Within SCAN0, InAl₇P₂As₆ [Pm] is found to have a calculated smallest valence-to-conduction band gap at the same k-point of 3.044 eV.
Within HSE06, BaCa₃Mg₄Bi₄H₄ [I4mm] is found to have a calculated smallest valence-to-conduction band gap at the same k-point of 0.585 eV.
alpha-silver aluminate was studied in BLYP, where its calculated smallest valence-to-conduction band gap at the same k-point equals 2.677 eV.
NaLa2TaO6 [P21/c] was studied in HSE06, where its calculated smallest valence-to-conduction band gap at the same k-point equals 5.824 eV.